Q: What does r2SCAN give for the silicon–vacancy complex (Si(B)–V(N)) in h-BN (at the measured lattice, charge +2, atom: B with 2 N at 1.39 to 1.40 Å, 1.5 Å from the defect) (remark: the vacancy's electrons may be shared out unevenly)?
A: The ground-state Bader charge of B is 1.82 e and the Bader charge difference Δq of B (defective minus pristine crystal) is -0.40 e.